Computed values

RbTe in Pbam | r2SCAN+rVV10 | shear modulus: 11 GPa | Young's modulus: 27 GPa
tetragonal Al3CaLiN4 in #88 | r2SCAN+rVV10 | shear modulus: 87 GPa | Young's modulus: 215 GPa
hexagonal Hg2La in #191 | DFT-r2SCAN | shear modulus: 22 GPa | Young's modulus: 58 GPa
hexagonal AgMgSc in #189 | DFT-r2SCAN | shear modulus: 20 GPa | Young's modulus: 54 GPa
orthorhombic BeB4 in #36 | DFT-PBE | shear modulus: 193 GPa | Young's modulus: 449 GPa
VMnOsGe in F-43m | DFT-r2SCAN | shear modulus: 80 GPa | Young's modulus: 211 GPa
cubic Au4MgGd3 in #229 | r2SCAN+rVV10 | shear modulus: 29 GPa | Young's modulus: 79 GPa
tetragonal BAsS4 in #82 | DFT-r2SCAN | shear modulus: 25 GPa | Young's modulus: 60 GPa
orthorhombic AlZnTa in #63 | DFT-r2SCAN | shear modulus: 120 GPa | Young's modulus: 290 GPa
MgCd2ZnPo4 in I-42m | r2SCAN+rVV10 | shear modulus: 13 GPa | Young's modulus: 34 GPa
monoclinic Mo2SnPbS6 in #7 | r2SCAN+rVV10 | shear modulus: 19 GPa | Young's modulus: 51 GPa
Sr2Ni3CuP4 in P-4m2, no spin | DFT-r2SCAN | shear modulus: 42 GPa | Young's modulus: 106 GPa
tetragonal TlPt5As in #123 | DFT-r2SCAN | shear modulus: 53 GPa | Young's modulus: 147 GPa
trigonal ReNb2 in #164, spin polarisation off | DFT-r2SCAN | shear modulus: 99 GPa | Young's modulus: 261 GPa
Sc6Sn2B3 in I4/mmm | DFT-r2SCAN | shear modulus: 36 GPa | Young's modulus: 95 GPa
hexagonal AlGaGd in #194 | DFT-r2SCAN | shear modulus: 50 GPa | Young's modulus: 121 GPa
cubic PbPtCa6N2 in #225 | DFT-r2SCAN | shear modulus: 48.8 GPa | Young's modulus: 116 GPa
orthorhombic Fe3CaO5 in #63 | r2SCAN+U | shear modulus: 80.2 GPa | Young's modulus: 208 GPa
tetragonal Cr2CeSi2C in #123 | DFT-PBE | shear modulus: 116.1 GPa | Young's modulus: 284 GPa
hexagonal Rh6ScAs4 in #187 | DFT-r2SCAN | shear modulus: 57 GPa | Young's modulus: 156 GPa
CsC2N3 in P1 | r2SCAN+rVV10 | shear modulus: 12 GPa | Young's modulus: 32 GPa
zircon-type TiSiO4, spin polarisation off | DFT-PBE | shear modulus: 96 GPa | Young's modulus: 252 GPa
cubic Ag3Gd in #221 | DFT-r2SCAN | shear modulus: 17 GPa | Young's modulus: 48 GPa
CsSi2O3N in Imma | r2SCAN+rVV10 | shear modulus: 53 GPa | Young's modulus: 129 GPa